vdW-DF3-opt2 run on rhombohedral GaAl₆As₇ (R3m, #160) finished: volume per atom = 23.0 Å³ per atom